First-principles data

* cubic NaAgO in F4̄3m, (001) plane strained biaxially by +2%, remaining dimensions unchanged: PET-MAD-S 1.6 (machine-learned potential) (remark: without LO-TO splitting) highest optical phonon frequency at Γ 233 cm^-1
* tetragonal ordered Sc₀.₈Ga₀.₂N in I4/mmm: PET-OMAD-S (machine-learned potential) (remark: without LO-TO splitting) highest optical phonon frequency at Γ 701 cm^-1
* orthorhombic Cd₅SSe₂Te₂ in Imm2: Stillinger-Weber (force field) (remark: without LO-TO splitting) highest optical phonon frequency at Γ 361 cm^-1
* tetragonal InAlPSb in P4̄m2, under uniaxial strain of -1% in the [100] direction: SevenNet-l3i5 (machine-learned potential) (remark: without LO-TO splitting) highest optical phonon frequency at Γ 345 cm^-1